Computed values

- TaAg₂ (space group No. 191): r2SCAN volume per atom 17.0 A^3/atom